First-principles data

[PBEsol] wurtzite GaN with 8.33% Zn and 8.33% Ge on the cation sublattice, stress-free, single Ga40Zn4Ge4N48 special quasirandom structure, collective polarization reversal through the hexagonal-BN-like intermediate (remark: the same calculation in r2SCAN+rVV10 missed its lab check; real films switch at far lower fields): intrinsic switching field from the maximum slope of the energy path, forward = 37.6 MV/cm, backward intrinsic coercive field (maximum-slope estimate from the switching path) = 38.0 MV/cm
[LDA] w-Al0.75Sc0.25N with 6.25% Si and 2.08% compensating vacancies on the cation sublattice, (0001) epitaxial film, biaxial strain of -3%, alloy modelled by one Al32Sc12Si3N48 SQS, spatially uniform P reversal passing through hexagonal BN-like layers (remark: the same calculation in r2SCAN+rVV10 missed its lab check; real films switch at far lower fields): intrinsic switching field from the maximum slope of the energy path, forward = 37.3 MV/cm, backward intrinsic coercive field (maximum-slope estimate from the switching path) = 37.9 MV/cm
[LDA] polar orthorhombic (Pca21) Hf0.5Zr0.5O2 with Ce on 12.5% of the cation sites, biaxially strained (0%) (001) film, single Hf14Zr14Ce4O64 SQS, coherent polarization reversal, O-crossing path through Pbcm (cation planes traversed) (remark: the same calculation in r2SCAN+rVV10 missed its lab check; real films switch at far lower fields): intrinsic switching field from the maximum slope of the energy path, forward = 15.8 MV/cm, backward intrinsic coercive field (maximum-slope estimate from the switching path) = 16.1 MV/cm
[r2SCAN] vacancy-compensated La-doped Pca2₁ Hf0.5Zr0.5O2, La on 12.5% of cation sites and vacancies on 3.12% of O sites, biaxially strained (+2%) (001) film, single Hf14Zr14La4O62 SQS, coherent polarization reversal, O-crossing path through Pbcm (cation planes traversed) (remark: the same calculation in r2SCAN+rVV10 missed its lab check; the polar phase is strongly distorted; includes an atom's hop to another site; real films switch at far lower fields): intrinsic switching field from the maximum slope of the energy path, forward = 15.2 MV/cm, backward intrinsic coercive field (maximum-slope estimate from the switching path) = 31.2 MV/cm
[r2SCAN] vacancy-compensated Tb-doped Pca2₁ HfO2, Tb on 6.25% of cation sites and vacancies on 1.56% of O sites, zero external stress, single Hf30Tb2O63 SQS cell, concerted ferroelectric switching via tetragonal geometry (remark: the same calculation in r2SCAN+rVV10 missed its lab check; the tetragonal structure is distorted; real films switch at far lower fields): intrinsic switching field from the maximum slope of the energy path, forward = 15.6 MV/cm, backward intrinsic coercive field (maximum-slope estimate from the switching path) = 11.8 MV/cm
[PBEsol] wurtzite AlN with 16.7% Zn and 16.7% Zr on the cation sublattice, (0001) epitaxial film, biaxial strain of -2%, alloy modelled by one Al32Zn8Zr8N48 SQS, spatially uniform P reversal passing through hexagonal BN-like layers (remark: the same calculation in r2SCAN+rVV10 missed its lab check; real films switch at far lower fields): intrinsic switching field from the maximum slope of the energy path, forward = 33.7 MV/cm, backward intrinsic coercive field (maximum-slope estimate from the switching path) = 33.6 MV/cm
[LDA] polar orthorhombic (Pca21) HfO2 with La on 6.25% of the cation sites and compensating vacancies on 1.56% of the O sites, (111) film at +1% biaxial strain, one quasi-random Hf30La2O63 cell, uniform polarization reversal with oxygen crossing the cation planes, through Pbcm (remark: the same calculation in r2SCAN+rVV10 missed its lab check; real films switch at far lower fields): intrinsic switching field from the maximum slope of the energy path, forward = 20.4 MV/cm, backward intrinsic coercive field (maximum-slope estimate from the switching path) = 18.8 MV/cm
[PBEsol] wz-GaN with a cation-site In concentration of 16.7%, (0001) epitaxial film, biaxial strain of 0%, alloy modelled by one Ga40In8N48 SQS, spatially uniform P reversal passing through hexagonal BN-like layers (remark: the same calculation in r2SCAN+rVV10 missed its lab check; real films switch at far lower fields): intrinsic switching field from the maximum slope of the energy path, forward = 42.2 MV/cm, backward intrinsic coercive field (maximum-slope estimate from the switching path) = 42.3 MV/cm
[r2SCAN] wz-GaN with a cation-site Nd concentration of 25%, stress-free, single Ga36Nd12N48 special quasirandom structure, collective polarization reversal through the hexagonal-BN-like intermediate (remark: the same calculation in r2SCAN+rVV10 missed its lab check; real films switch at far lower fields): intrinsic switching field from the maximum slope of the energy path, forward = 31.3 MV/cm, backward intrinsic coercive field (maximum-slope estimate from the switching path) = 29.9 MV/cm
[r2SCAN+rVV10] wurtzite Al0.67Sc0.33N with Zn on 4.17% of the cation sites and Hf on 4.17% of the cation sites, stress-free, one quasi-random Al28Sc16Hf2Zn2N48 cell, uniform polarization reversal through the layered hexagonal structure (remark: this method missed its lab check; real films switch at far lower fields): intrinsic switching field from the maximum slope of the energy path, forward = 9.4 MV/cm, backward intrinsic coercive field (maximum-slope estimate from the switching path) = 8.6 MV/cm
[r2SCAN+rVV10] polar orthorhombic (Pca21) Hf0.5Zr0.5O2 with Y on 12.5% of the cation sites and F on 6.25% of the anion sites, stress-free, one quasi-random Hf14Zr14Y4O60F4 cell, uniform polarization reversal with the polar and spacer layers swapping roles (remark: this method missed its lab check; real films switch at far lower fields): intrinsic switching field from the maximum slope of the energy path, forward = 11.8 MV/cm, backward intrinsic coercive field (maximum-slope estimate from the switching path) = 4.7 MV/cm
[r2SCAN+rVV10] wurtzite AlN carrying Si on the cation sublattice at 2.08% site occupancy and C on the anion sublattice at 2.08% site occupancy, stress-free, single Al47SiCN47 special quasirandom structure, collective polarization reversal through the hexagonal-BN-like intermediate (remark: this method missed its lab check; real films switch at far lower fields): intrinsic switching field from the maximum slope of the energy path, forward = 32.0 MV/cm, backward intrinsic coercive field (maximum-slope estimate from the switching path) = 32.0 MV/cm